r²SCAN run on LiAu₂Sb [P4/mmm] finished: density = 11.56 g/cm³, mean distance to the nearest neighbour = 2.811 Å, lattice constant a = 3.596 Å, lattice constant c = 5.806 Å, mean distance from the Li site to its 8 nearest neighbours = 2.885 Å
PBEsol run on Sn₅AuIr₄ [P4/mmm] finished: density = 14.33 g/cm³, mean distance to the nearest neighbour = 2.820 Å, lattice constant a = 3.274 Å, mean distance from the Ir site to its first shell of neighbours = 2.985 Å
PBEsol run on BeMg2Te2Se [Cm] finished: density = 4.006 g/cm³, mean distance to the nearest neighbour = 2.515 Å, lattice constant a = 22.45 Å, lattice constant b = 4.210 Å, lattice constant c = 7.263 Å, β of the conventional cell = 108.8 °
HSE06 run on Ba3Sr2CdO6 [C2] finished: density = 5.907 g/cm³, mean distance to the nearest neighbour = 2.466 Å, lattice constant a = 6.444 Å, lattice constant b = 11.41 Å, lattice constant c = 6.377 Å, β of the conventional cell = 107.4 °
r²SCAN run on AgCu3 [Pmmn] finished: density = 9.562 g/cm³, mean distance to the nearest neighbour = 2.530 Å, lattice constant a = 2.784 Å, lattice constant b = 2.794 Å, lattice constant c = 13.33 Å, mean distance from the Cu site to its 12 nearest neighbours = 2.604 Å
r2SCAN+D3(BJ) run on ZnN₃ [P2₁/c] finished: density = 3.319 g/cm³, mean distance to the nearest neighbour = 1.409 Å, lattice constant a = 3.725 Å, lattice constant b = 11.01 Å, lattice constant c = 5.840 Å, β of the conventional cell = 116.1 °
r2SCAN+D3(BJ) run on Pt₂SnS₂Se₄ [P-3m1] finished: density = 7.455 g/cm³, mean distance to the nearest neighbour = 2.532 Å, lattice constant a = 3.703 Å, lattice constant c = 16.68 Å, mean distance from the Sn site to its 6 nearest neighbours = 2.584 Å
HSE06 run on Cd₆Pb₂Se₇S [Cm] finished: density = 7.037 g/cm³, mean distance to the nearest neighbour = 2.725 Å, lattice constant a = 14.20 Å, lattice constant b = 8.208 Å, lattice constant c = 8.358 Å, β of the conventional cell = 125.8 °
PBEsol run on Al₆CrTa [P4/mmm] finished: density = 5.518 g/cm³, mean distance to the nearest neighbour = 2.684 Å, lattice constant a = 3.796 Å, lattice constant c = 8.248 Å, mean distance from the Ta site to its 12 nearest neighbours = 2.805 Å
r²SCAN run on Al3Ga2N5 [I-4m2] finished: density = 4.461 g/cm³, mean distance to the nearest neighbour = 1.908 Å, lattice constant a = 3.130 Å, lattice constant c = 22.07 Å, mean distance from the Al site to its 4 nearest neighbours = 1.896 Å
PBEsol run on OsMn₃Y₂Si₄ [P-4m2] finished: density = 6.906 g/cm³, mean distance to the nearest neighbour = 2.488 Å, lattice constant a = 3.901 Å, lattice constant c = 10.19 Å, mean distance from the Os site to its 4 nearest neighbours = 2.372 Å
r²SCAN run on AuCuK₂I₆ [I4/mmm] finished: density = 4.647 g/cm³, mean distance to the nearest neighbour = 2.905 Å, lattice constant a = 8.140 Å, lattice constant c = 11.87 Å, mean distance from the I site to its first shell of neighbours = 2.798 Å
r²SCAN run on Al₂AgBa₂O₆ [C2/m] finished: density = 4.727 g/cm³, mean distance to the nearest neighbour = 1.943 Å, lattice constant a = 11.85 Å, lattice constant b = 5.719 Å, lattice constant c = 6.024 Å, β of the conventional cell = 113.6 °
r²SCAN run on Ag₃RbI₆ [Cmmm] finished: density = 5.125 g/cm³, mean distance to the nearest neighbour = 2.880 Å, lattice constant a = 10.46 Å, lattice constant b = 15.59 Å, lattice constant c = 4.653 Å, mean distance from the I site to its first shell of neighbours = 2.954 Å
PBEsol run on YYbLi₂F₈ [I-4] finished: density = 5.135 g/cm³, mean distance to the nearest neighbour = 1.944 Å, lattice constant a = 5.127 Å, lattice constant c = 10.53 Å, mean distance from the Y site to its 8 nearest neighbours = 2.259 Å
r²SCAN run on MnNb₂ [P-3m1] finished: density = 8.640 g/cm³, mean distance to the nearest neighbour = 2.668 Å, lattice constant a = 4.434 Å, lattice constant c = 5.435 Å, mean distance from the Mn site to its 8 nearest neighbours = 2.709 Å